Calculated properties

We ran optB88-vdW//rev-vdW-DF2 on cyclo[C(CH2CH3)CCHCHCH]* → cyclo[C(CHCH3)CCHCHCH]* + H* on Ru(10-15) (remark: not checked against measurements) and found that its energy of reaction with all species adsorbed separately is -0.29 eV.
We ran rev-vdW-DF2//r2SCAN+rVV10 on the reaction [C5H7O2]* + Hf(NMe2)4 → NMe2* + [C5H7O2]Hf(NMe2)3* (Hf(NMe2)4 = tetrakis(dimethylamido)hafnium) at a full inhibitor layer of acetylacetone (enol) (bound by Hacac + OH* → C5H7O2* + H2O; 3.3 per nm²), less one molecule per cell, on non-crystalline HfO2 with 6.7 surface OH groups per square nanometer (surface cell area 1.19 nm²) (remark: not checked against measurements; from a constrained structure, not a true saddle; one patch of a glass that a learned potential made; the constraint may raise the top) and found that its TS energy relative to separated reactants is 1.50 eV and its activation barrier relative to the adsorbed state is 2.12 eV.
We ran PBEsol on r2SCAN+rVV10 geometries on a freestanding (001)-oriented film of θ-phase Al2O3 (C2/m, 6 cation layers thick) (Miller indices referred to a 11.8 × 2.9 × 5.6 Å cell, 2×1 surface cell, 5 H2O adsorbed per 34 Å² cell on each surface) (remark: the same calculation in r2SCAN+rVV10 missed its lab check) and found that its specific surface energy (mean of both faces, relative to the crystal and free H2O at 0 K) is -1.24 J/m^2 and its adsorption energy per H2O relative to the bare film (negative if favorable) is -1.531 eV.
When the elementary step SiFI* → SiF* + I* at the Ni/Si-terminated (111) surface of NiSi is calculated with optB88-vdW//rev-vdW-DF2 (remark: not checked against measurements; the surface itself rearranges; an adsorbate has partly split), the energy of reaction with all species adsorbed separately is -0.70 eV.